## Ta2Se5 (Pmmn), -3% biaxial strain in the (001) plane
rVV10 results
harmonic mean of the directional hole effective masses: 0.502 m₀
energy relative to the unstrained structure: 10.31 meV per atom
mean biaxial stress (tension positive): -1.722 GPa

## Fe$_2$Ru$_9$Cu (P4/mmm)
PBEsol+SOC results
net spin moment: 0.10 μ_B/atom

## Sn$_8$Pb (I4/mmm)
PBEsol results
formation energy per atom: 0.00 eV per atom

## VMnPd$_6$ (P4/mmm)
LDA results
remark: doubtful: it includes the strain energy of another functional's geometry
formation energy per atom: -0.19 eV per atom